Simulation summary

Formula, Functional, Remark, per-path rate constant for interlayer hopping down the step at 25 °C [s⁻¹], per-path rate constant for interlayer hopping down the step at 100 °C [s⁻¹], per-path rate constant for interlayer hopping down the step at 250 °C [s⁻¹], per-path rate constant for interlayer hopping down the step at 400 °C [s⁻¹]
isolated Cu adatom at an W-alloyed A-type step edge on Cu(111) (W in alternate edge sites), transition-state theory on PBEsol, the same calculation in r2SCAN+rVV10 missed its lab check on barriers; the added element's arrangement is assumed, 4.8e+07, 4.2e+08, 5e+09, 2e+10